Formula	Space group	Case	Theory	Result
L12 Ni$_3$Mn	Pm$\bar{3}$m	(111) surface plane, t$_{film}$ = 6.1 Å	GGA-PBE	density of states within about 0.2 eV of the Fermi level 1.310 states/eV per atom; spin polarisation near the Fermi level -28.62 %; largest spin moment on one atom 3.529 μB
Ga	R$\bar{3}$m	(0001) surface plane, t$_{film}$ = 6.1 Å	GGA-PBEsol	density of states within about 0.2 eV of the Fermi level 0.427 states/eV per atom